## B₂O₄Pd (space group I-42d, no. 122), N_O defect, atomic position 16e: 0.07, 0.66, 0.25
HSE06 hybrid DFT results
(0/−) CTL above the VBM: 2.28 eV
(0/−) CTL below the CBM: 0.64 eV

## Sb₂Se₃ (space group C2/m, no. 12), Br_Se defect, atomic position 4i: 0.47, 0, 0.71
HSE06 hybrid DFT results
(+/0) CTL above the VBM: 0.83 eV
(+/0) CTL below the CBM: 0.00 eV

## Mg₃Te₄Zn (space group P-43m, no. 215), Ho_Zn defect
r²SCAN+rVV10 with HSE06 band edges results
remark: 4f levels left out
(+/0) CTL above the VBM: 2.69 eV
(+/0) CTL below the CBM: 0.13 eV

## BaO₂Se₂SrZn₂ (space group P3m1, no. 156), Vac_Ba defect
HSE06 hybrid DFT results
remark: further charges may be stable
(4+/2−) CTL above the VBM: 1.17 eV
(4+/2−) CTL below the CBM: 1.96 eV

## 2H-WS2 (space group P63/mmc), As on S's site
r²SCAN+rVV10 with HSE06 band edges results
(0/−) CTL above the VBM: 0.09 eV
(0/−) CTL below the CBM: 1.48 eV

## Hg₄MgSe₅ (space group I-4m2, no. 119), Vac_Hg defect, atomic position 4e: 0, 0, 0.2
r²SCAN+rVV10 with HSE06 band edges results
remark: further charges may be stable
(4+/2+) CTL above the VBM: 0.19 eV
(4+/2+) CTL below the CBM: 0.23 eV
(2+/2−) CTL above the VBM: 0.28 eV
(2+/2−) CTL below the CBM: 0.14 eV

## monoclinic AlNbO₄, Nb_Al defect
HSE06 hybrid DFT results
(−/2−) CTL above the VBM: 4.54 eV
(−/2−) CTL below the CBM: 0.13 eV

## As₂OSr₄ (space group I4/mmm, no. 139), Vac_O defect
r²SCAN+rVV10 with HSE06 band edges results
remark: further charges may be stable
(2+/+) CTL above the VBM: 0.04 eV
(2+/+) CTL below the CBM: 1.79 eV
(+/0) CTL above the VBM: 1.59 eV
(+/0) CTL below the CBM: 0.24 eV

## As₃SbSe₆ (space group P2₁/m, no. 11), Hᵢ defect
HSE06 hybrid DFT results
(+/−) CTL above the VBM: 0.76 eV
(+/−) CTL below the CBM: 0.18 eV

## HfZr3O8 (space group I-42m), interstitial Hf
r²SCAN with HSE06 band edges results
remark: further charges may be stable
(4+/3+) CTL above the VBM: 3.86 eV
(4+/3+) CTL below the CBM: 1.96 eV
(3+/2+) CTL above the VBM: 3.95 eV
(3+/2+) CTL below the CBM: 1.88 eV
(2+/+) CTL above the VBM: 4.30 eV
(2+/+) CTL below the CBM: 1.53 eV

## MgO₁₀P₂Ti₂ (space group P2₁/c, no. 14), Hᵢ defect
HSE06 hybrid DFT results
(+/0) CTL above the VBM: 3.74 eV
(+/0) CTL below the CBM: 1.32 eV

## CsPrS₂ (space group R-3m, no. 166), F_S defect
HSE06 hybrid DFT results
remark: further charges may be stable; 4f levels left out
(+/0) CTL above the VBM: 2.96 eV
(+/0) CTL below the CBM: 0.04 eV

## diamond cubic Si (space group Fd-3m), P on Si's site
r²SCAN with HSE06 band edges results
remark: further charges may be stable
(+/0) CTL above the VBM: 1.12 eV
(+/0) CTL below the CBM: 0.03 eV
measured: Si (Fd-3m): defect level above the valence band 1.056 eV (for P, donor), defect level below the conduction band 0.044 eV (for P, shallow donor)

## kesterite Ag₂GeS₄Zn, N_S defect
r²SCAN with HSE06 band edges results
(0/−) CTL above the VBM: 0.75 eV
(0/−) CTL below the CBM: 1.40 eV

## BO₃PSr₃ (space group P6₃/mmc, no. 194), C_P defect
HSE06 hybrid DFT results
(2+/+) CTL above the VBM: 0.21 eV
(2+/+) CTL below the CBM: 2.69 eV
(+/0) CTL above the VBM: 1.06 eV
(+/0) CTL below the CBM: 1.85 eV
(0/−) CTL above the VBM: 1.83 eV
(0/−) CTL below the CBM: 1.08 eV

## m-O₂Zr, Nb_Zr–Sr_Zr
PBE0 results
remark: the host may rearrange around Nb_Zr–Sr_Zr(+1)
(+/−) CTL above the VBM: 1.45 eV

## 4H-CSi, Ge_Si–Cᵢ
HSE06 hybrid DFT results
(2+/+) CTL above the VBM: 1.07 eV
(2+/+) CTL below the CBM: 2.07 eV
(+/0) CTL above the VBM: 1.67 eV
(+/0) CTL below the CBM: 1.47 eV
(0/−) CTL above the VBM: 2.39 eV
(0/−) CTL below the CBM: 0.75 eV

## AgZn2GaSe4 (space group I-42m), Mg on Ga's site
HSE06 hybrid DFT results
remark: further charges may be stable
(0/−) CTL above the VBM: 0.06 eV
(0/−) CTL below the CBM: 1.77 eV

## ZnInPS (space group R3m), Li on Zn's site
r²SCAN with HSE06 band edges results
(0/−) CTL above the VBM: 0.05 eV
(0/−) CTL below the CBM: 1.64 eV

## GaAl7N8 (space group Cm), interstitial H
HSE06 hybrid DFT results
(+/−) CTL above the VBM: 3.07 eV
(+/−) CTL below the CBM: 2.16 eV

## O₂Po (space group Fm-3m, no. 225), Nb_Po defect
HSE06 hybrid DFT results
(+/0) CTL above the VBM: 2.58 eV
(+/0) CTL below the CBM: 0.00 eV

## sinoite (N₂OSi₂), F_O–Vac_O
PBE0 results
(3+/+) CTL above the VBM: 1.26 eV
(+/−) CTL above the VBM: 4.23 eV
(−/2−) CTL above the VBM: 6.41 eV

## Al₂B₂CaO₇ (space group R-3c, no. 167), Eu_Ca defect
HSE06 hybrid DFT results
(+/0) CTL above the VBM: 2.80 eV
(+/0) CTL below the CBM: 3.78 eV

## CuGaTeS (space group Cc), N on S's site
DD-RSH-CAM results
(0/−) CTL above the VBM: 0.59 eV
(0/−) CTL below the CBM: 1.41 eV

## tetragonal AgInSe₂, Vac_Se defect
DD-RSH-CAM results
(2+/0) CTL above the VBM: 0.51 eV
(2+/0) CTL below the CBM: 0.79 eV

## K4GeSe4 (space group P-43n), Tb on K's site, site 24i at 0.09 0.35 0.87
r²SCAN+rVV10 with HSE06 band edges results
remark: 4f levels left out
(0/2−) CTL above the VBM: 2.65 eV
(0/2−) CTL below the CBM: 0.58 eV

## Bi2Mo3O12 (space group P21/c), interstitial O
HSE06 hybrid DFT results
remark: further charges may be stable
(2+/0) CTL above the VBM: 1.13 eV
(2+/0) CTL below the CBM: 2.56 eV
(0/2−) CTL above the VBM: 2.02 eV
(0/2−) CTL below the CBM: 1.66 eV

## O₆Sc₃Y (space group Ia-3, no. 206), Vac_Sc defect
r²SCAN with HSE06 band edges results
(3+/2+) CTL above the VBM: 0.14 eV
(3+/2+) CTL below the CBM: 5.27 eV
(2+/0) CTL above the VBM: 0.87 eV
(2+/0) CTL below the CBM: 4.54 eV
(2−/3−) CTL above the VBM: 1.75 eV
(2−/3−) CTL below the CBM: 3.66 eV

## rutile HfO₂, Ta_Hf defect
HSE06 hybrid DFT results
(+/0) CTL above the VBM: 4.37 eV
(+/0) CTL below the CBM: 1.26 eV
(0/−) CTL above the VBM: 5.14 eV
(0/−) CTL below the CBM: 0.49 eV
(−/2−) CTL above the VBM: 5.24 eV
(−/2−) CTL below the CBM: 0.40 eV

## SrCuSbOSe2 (space group P21/m), F on O's site
HSE06 hybrid DFT results
(+/0) CTL above the VBM: 1.14 eV
(+/0) CTL below the CBM: 0.72 eV
(0/−) CTL above the VBM: 1.40 eV
(0/−) CTL below the CBM: 0.46 eV

## AlGa₃O₆ (space group R-3, no. 148), Vac_O defect, 18f site at (0.01, 0.7, 0.12)
r²SCAN with HSE06 band edges results
remark: further charges may be stable
(2+/0) CTL above the VBM: 3.31 eV
(2+/0) CTL below the CBM: 1.96 eV

## Ga₂Te₃ (space group Cc, no. 9), F_Te defect, at (0.13, 0.42, 0.36), Wyckoff 4a
r²SCAN+rVV10 with HSE06 band edges results
(+/−) CTL above the VBM: 0.57 eV
(+/−) CTL below the CBM: 0.78 eV